Crystal  Space group  System  Method  Remark  Result
CuAu-I ordered InGaAs2  P-4m2  C on As's site next to Sn on In's site, In and Ga in alternate (001) planes (the real alloy is mostly random), charge 0, atom: Sn with 1 C at 2.21 Å and 3 As at 2.65 to 2.67 Å, part of the defect  r2SCAN ΔSCF  such values missed their lab check, which had only other elements; one k-point can split like atoms by about 0.3 eV  Sn 3d core-level shift with respect to Sn_In in the +1 charge state -0.26 eV; initial-state Sn 3d binding-energy shift with respect to the Sn_In defect with charge +1 -0.32 eV; Sn 3d XPS shift due to final-state effects (referenced to tin substituting for indium in the +1 charge state) 0.06 eV
interstitial C near the interface of amorphous HfO2 on amorphous InGaZn4O7  -  4.3 Å into the amorphous HfO2 from interface 1, bonded to 3 O at charge +4, bonded to 1 Hf + 2 O at charge +2  HSE06  one site in one model; includes a wider rearrangement of the stack; not converged with the cell's size; this method missed its lab check  effective correlation energy U_eff at charge state +3 -1.73 eV
monoclinic hafnium oxide  #14  Y–Cu defect pair (Y<sub>Hf</sub>–Cu<sub>i</sub>), charge -1, spin 1/2, about C1 symmetry, nucleus: O with 1 Cu at 1.97 Å and 3 Hf at 2.12 to 2.16 Å, 1.97 Å from the atom with the most spin  HSE06  this charge is never the stable one  net p-electron spin within the atom's projector augmented-wave sphere 0.055 electrons
bare InP(110)  -  band of the P-Si stretch of Si bonded to three C and P (one mode per cell) at the reacting site after the step SiMe3(NMe2) → SiMe3* + NMe2*, 1.5 nm² cell  r2SCAN+rVV10  the product may have lower forms  harmonic vibrational wavenumber ν̃ 430 cm^-1; harmonic wavenumber ν̃ of the deuterated analogue (D instead of H) 417 cm^-1
amorphous In-Ga-Zn oxide (In:Ga:Zn = 3:1:2)  -  O atom (bonded to 3 In and 1 Zn; 3.45 Å from the defect) at an O vacancy holding one H (charge -1; as H on metal; the missing O was bonded to 1 In and 2 Zn; nearest metals Zn at 1.8 Å, Zn at 2.0 Å, In at 2.1 Å, In at 3.3 Å and Ga at 3.4 Å)  r2SCAN  such values missed their lab check; a learned potential made the glass; it may ionize in a larger cell; metals trap two of the electrons, and in HSE06 such forms are almost never as stable as charge +1  ¹⁷O C_Q -1.65 MHz; EFG tensor asymmetry 0.74
bare Ru(10-10) substrate  -  ordered monolayer of the thiol C4H10S (R-SH → RS* + ½ H2, R = butyl), coverage 4.36 molecules nm⁻², 1 per surface cell  rev-vdW-DF2  this kind of calculation missed its lab check; such tilts were far too large  cant angle of the chains from the surface normal 42 °
interstitial C near the interface between nitrided SiO<sub>2</sub> and the polar faces of 4H-SiC  -  0.4 Å into the 4H-SiC from interface 1, the Si face, (0001), of 4H-SiC against nitrided SiO2, bonded to 4 Si at charge +2, bonded to 4 Si at charge -2  r2SCAN  one site in one model; one charge is only metastable; the defect moves or rebonds away from this site; a charge may be bound only by the small cell; its depth differs with its charge; the same calculation in HSE06 missed its lab check  +2/+1 CTL referenced to the 4H-SiC VBM -0.62 eV
α-cristobalite SiO<sub>2</sub>(101) with a single-silanol density of 4.9 nm⁻²  -  band of the Mo-O stretch of O bonded to Mo and Si (mixed with the Si-O stretch of O bonded to Mo and Si; one mode per cell) at the reacting site after the step O-MoCl4* + SiH4 → O-MoHCl3* + SiH3Cl (earlier: MoCl5 binds at O-H and loses Cl as HCl), cell covering 1.6 square nanometres  PBEsol  such values missed their lab check in r2SCAN+rVV10; the product may have lower forms  harmonic vibrational wavenumber ν̃ 997 cm^-1
4H-silicon carbide  #186  Be–P defect pair (Be<sub>Si</sub>–P<sub>Si</sub>), 4H polytype, charge 0, C1 symmetry, local vibrational mode: the 2nd highest of 3, mainly a stretch of C-Be, in a phonon gap  HSE06 at r2SCAN's lattice  its lab check passed, but had no case like this  ω<sub>harm</sub> 713 cm^-1
a-GaZnO (Ga:Zn = 1:1)  -  O atom (bonded to 1 Ga and 3 Zn; 3.68 Å from the defect) at an O vacancy (charge +2; the missing O was bonded to 2 Ga and 2 Zn; nearest metals Ga at 1.8 Å, Ga at 2.0 Å, Zn at 2.1 Å, Zn at 2.6 Å and Zn at 3.4 Å)  LAK on r2SCAN geometries  such values missed their lab check; a learned potential made the glass  ¹⁷O C_Q -3.06 MHz
titanium at the Σ9 (221)[1-10] symmetric tilt grain boundary in fcc iridium  -  Γ = 1/0.89 atoms/nm²  r2SCAN  not checked against measurements  surface segregation energy from a substitutional site in bulk Ir, solute at its most stable site on either fracture surface (negative if bound) -0.58 eV
Mo(N(CH<sub>3</sub>)<sub>2</sub>)4 on Mo(321) with 5.4 Al atoms per nm² preadsorbed  -  1.67 nm² of surface per periodic cell  r2SCAN+rVV10//rev-vdW-DF2  the same calculation in rev-vdW-DF2 missed its lab check on clean surfaces  chemisorption or physisorption energy (negative if bound) -3.03 eV
beta-Ga2O3  C2/m  Be on Ga's site, charge +1, spin 1, on the Ga site with 4 O at a mean 1.84 Å, about C1 symmetry, nucleus: Be with 4 O at 1.59 to 1.79 Å, part of the defect, 1.79 Å from the atom with the most spin  r2SCAN on HSE06 geometries  a lower, rearranged state exists  A<sub>iso</sub>(⁹Be) 3.32 MHz; ⁹Be anisotropic hyperfine parameter b (A∥ = a + 2b) 0.54 MHz; ⁹Be nuclear quadrupolar coupling constant C<sub>Q</sub> -0.84 MHz; N↑ − N↓ in the atom's Voronoi cell -0.016 electrons
zircon-type hafnium silicate  -  F–Si defect pair (F<sub>O</sub>–Si<sub>Hf</sub>), most favourable atomic arrangement for each defect charge  HSE06  the supercell may bias an open shell's anisotropy; not checked against measurements  Fermi level above E<sub>V</sub> at which the stable charge state changes between +1 and 0, for a hydrostatic volume change of -1.5% 4.775 eV; Fermi level above E<sub>V</sub> at which the stable charge state changes between +1 and 0, for a hydrostatic volume change of +1.5% 4.412 eV; defect level E(+1/0) − E<sub>v</sub>, (001) biaxial strain of +2% 3.871 eV; defect level E(+1/0) − E<sub>v</sub> in the most stable orientation, uniaxially stressed along [100] to -1% strain 4.773 eV; defect level E(+1/0) − E<sub>v</sub> in the most stable orientation, uniaxially stressed along [100] to +1% strain 4.495 eV
ordered In<sub>0.5</sub>Al<sub>0.5</sub>P  #115  Sn at the P position (Sn<sub>P</sub>)  HSE06  -  distance between Sn and its nearest neighbor Al in the +1 charge state 2.60 Å; off-center distance of the Sn dopant, charge state +1 0.25 Å; distance between Sn and its nearest neighbor Al in the 0 charge state 2.58 Å; off-center distance of the Sn dopant, charge state 0 0.13 Å; distance between Sn and its nearest neighbor Al in the -1 charge state 2.56 Å; off-center distance of the Sn dopant, charge state -1 0.02 Å
H-covered GaP(001)-2×2  -  neutral Te atom on P's site, one H on each dimer, 1.18 nm² cell  rev-vdW-DF2//r2SCAN+rVV10  r2SCAN+rVV10 missed its lab check; the dopant has lost some of that site's bonds  segregation energy from the ninth atomic layer to the top atomic layer (a threefold site next to one anion) (negative if favourable) -1.58 eV
fluorinated (111) surface of cubic bixbyite In<sub>2</sub>O<sub>3</sub>, 3.4 F atoms/nm²  -  reaction In* + 3 F* + CH3COOH(g) → In vacancy + InF2(CH3COO)(g) + HF(g) at a top In atom (originally bonded to 3 O and 3 F), simulation cell with a 1.78 nm² cross-section parallel to the surface  rev-vdW-DF2//r2SCAN+rVV10  r2SCAN+rVV10 missed its lab check on which materials etch  net reaction energy per atom removed 4.92 eV
bare Ta(110)  -  surface Ta atom (bonded to 10 Ta, and to Si of the adsorbate; level with the adsorbate-free surface's top heavy atom) beside reacted SiH3(NiPr2) (split into C6H14NSi (on Ta) and 3 × H (on Ta)), coverage 0.81 per nm²  PBEsol ΔSCF on r2SCAN+rVV10 geometries  its lab check passed, but had no case like this; other products may be lower  Ta 4f7/2 binding energy (referenced to the Fermi level, calibrated to one measured line) 21.67 eV; Ta 4f7/2 BE shift from the substrate signal 0.10 eV
ordered Hf<sub>0.5</sub>Zr<sub>0.5</sub>O<sub>2</sub>  #7  Si–vacancy defect pair (Si<sub>Hf</sub>–V<sub>Hf</sub>), polar orthorhombic phase, Hf and Zr in alternate (001) planes, charge -4, C1 symmetry, local vibrational mode: the 2nd highest of 3, mainly a stretch of O-Si  HSE06 at r2SCAN's lattice  its lab check passed, but had no case like this  ω<sub>harm</sub> 882 cm^-1
a-InZnO (In:Zn = 1:1)  -  O atom (bonded to 3 In and 1 Zn; 2.43 Å from the defect) at an O vacancy with one H 4.2 Å away (charge +1; as H on metal; the missing O was bonded to 3 In and 1 Zn; the metals nearest to the vacant site are In at 2.0 Å, In at 2.3 Å, In at 2.5 Å, Zn at 2.6 Å and Zn at 2.6 Å)  r2SCAN  such values missed their lab check; a learned potential made the glass  ¹⁷O C_Q -2.64 MHz; EFG tensor asymmetry 0.67
reconstructed amorphous InGaZnO<sub>4</sub> with OH, then OH replaced by F at 6.9 per nm²  -  recoil ejection of GaF from the surface, kick along the outward normal to the group GaF as a whole with ligands that it shared with its neighbours, which has 3 Ga-O, 1 Ga-F and 1 F-In bonds to the surface and whose Ga lies 1.70 Å below the highest atom, 1.16 nm² cell at 0 K, one trajectory after a recoil of 14.17 eV, the departing fragment being the kicked atoms with any ligands that hung on them, less any that have broken away  r2SCAN molecular dynamics  a learned potential made the glass  restoring force on the departing fragment at 96.14 fs 2.38 eV/Å; restoring force on the departing fragment at 120.14 fs 3.03 eV/Å; restoring force on the departing fragment at 146.6 fs -1.69 eV/Å; restoring force on the departing fragment at 180.91 fs -4.69 eV/Å; restoring force on the departing fragment at 218.61 fs -6.56 eV/Å; restoring force on the departing fragment at 260.04 fs -3.78 eV/Å
Mg_6 on fully CH<sub>3</sub>-terminated Si(111) (one CH<sub>3</sub> on each top Si atom)  -  lowest-energy structure found, unreacted with the surface  r2SCAN+rVV10  this method missed its lab check; a larger cell may hold a lower, longer shape; the heaped form may be barely stable, or a saddle  E<sub>b</sub> = [n E<sub>adatom</sub>/slab − E<sub>cluster</sub>/slab − (n − 1) E<sub>slab</sub>]/n 0.44 eV; dissociation energy for loss of one atom as an isolated adatom 0.54 eV; E<sub>form</sub> per atom (vs. bulk metal) 1.27 eV; average binding energy per atom of the supported cluster, free-atom reference (positive = bound) 0.55 eV; fragmentation energy into adsorbed clusters of 4 and 2 atoms 0.84 eV; fragmentation energy into adsorbed clusters of 3 and 3 atoms 1.29 eV
Zn<sub>2</sub>SnO<sub>4</sub> (P<sub>4122</sub>) with Hf replacing 6.25% of the Zn atoms, i.e. 1.5×10²¹ Hf atoms per cm³  -  ordered neutral dopants, site CN = 6 (O neighbors), undoped-host lattice (r2SCAN), site sym. 2, w/o SOC  r2SCAN  not checked against measurements; another form is close in energy, and other methods may prefer it  relative band velocity at E<sub>F</sub> (doped/undoped, with the dopant-array band-folding correction) 0.93; unfolded-band spectral weight at k<sub>F</sub> 96 %; Hf band character at E<sub>F</sub> 1.7 %; wavefunction weight of the undoped band on the replaced atom at k<sub>F</sub> 0.8 %
CoCl<sub>2</sub>(10-14) slab  -  ligand transfer Cl* + CF3COOH → CF3COO* + HCl, which hands CF3COO to a top Co atom (originally bonded to 5 Cl), simulation cell with a 1.49 nm² cross-section parallel to the surface  RPBE//r2SCAN+rVV10  r2SCAN+rVV10 missed its lab check on barriers; a lower path may exist  reaction barrier with respect to the adsorbed reactant 1.05 eV; TS energy relative to separated reactants 0.90 eV; reverse activation energy from the adsorbed products 0.14 eV; overall activation energy with desorption included, taken as the largest climb from any state to a later one 1.05 eV
the aqueous oxidation of the Si-Ge bond of Si(OH)3-Ge(GeH3)3 (a cluster model of SiGe) by H2O2  -  3 further explicit waters, etchant at 1 mol/L, multistep oxidation  LC-ωPBE-D3(BJ)/SMD//B3LYP-D4  this method missed its lab check; in ωB97M-V/SMD it lies below a neighboring minimum, so is no barrier from that side  G(TS1) − G(separated reactants) for Si–O bond formation with H transfer at 25 °C 68.3 kJ mol⁻¹
Ni2Al3  P-3m1  dissolved Zn, rich limits set by the pure elements or spontaneous vacancies, ignoring other compounds  optB86b-vdW on r2SCAN geometries  the same calculation in r2SCAN missed its lab check; this route is in doubt  equilibrium activation energy Q for diffusion via Ni vacancies in the Ni-rich limit, measured from its lowest-energy site 6.24 eV; Ni-rich equilibrium activation enthalpy of diffusion via V_Al, with its most stable site as the zero of energy 2.55 eV; Al-rich equilibrium activation enthalpy of diffusion via V_Ni, with its most stable site as the zero of energy 3.03 eV; equilibrium activation energy Q for diffusion via Al vacancies in the Al-rich limit, measured from its lowest-energy site 4.49 eV
bare Al(111) substrate  -  ordered monolayer of C6H6O (R-OH → RO* + ½ H2, R = phenyl)  BEEF-vdW on rev-vdW-DF2 geometries  this kind of calculation missed its lab check  surface density that minimises the energy per adsorbed molecule (3.63, 4.15 and 4.84 compared) 4.15 molecules/nm²
one nitrogen atom adsorbed on the bare (0001) face of β-phase Si<sub>3</sub>N<sub>4</sub>  -  -  HSE06//r2SCAN+rVV10  the same calculation in r2SCAN+rVV10 missed its lab check on barriers; it may sink or react before it hops; the surface is metastable, as it has a lower form  lowest hopping diffusion barrier 2.460 eV
tellurobismuthite (bismuth telluride)  -  Re at the Bi position (Re<sub>Bi</sub>)  HSE06  this method missed its lab check  maximum stable charge state 1 e; lower limit of the stable charge states 0.00 e
reactant complex of the gas-phase ligand exchange Cu(dmap)2 + AlCl3 → Cu(dmap)Cl + Al(dmap)Cl2  -  doublet; dmap: 1-dimethylamino-2-propoxide  PW6B95-D3(BJ)//ωB97X-D3(BJ)  not checked against measurements  enthalpy at 298 K with respect to the infinitely separated reactants -254.2 kJ mol⁻¹
glassy Al<sub>3</sub>O<sub>3</sub>N  -  reaction Al-O + H2 → Al-H + H-O of one molecule with one Al-O bond, averaged over 3 representative bonds  PBE0-D3(BJ) on r2SCAN+rVV10 geometries  the same calculation in r2SCAN+rVV10 missed its lab check on reaction energies; a learned potential made the glass; the search is unsure in glasses with a metal; at some sites the attacked bond doesn't fully break  overall reaction energy from the free gas molecule and guest-free glass to the product (negative if downhill) 1.90 eV
rhodium aluminide  #221  Mg diffusion by exchange with a vacancy, substitutional on the Al site, paired with V_Al  optB86b-vdW on r2SCAN geometries  not checked against measurements; activation energies built on it missed their lab check  migration barrier in all three dimensions 2.03 eV; E<sub>saddle</sub>,max (solute hops) − E<sub>min</sub> (solute–vacancy pair) 2.03 eV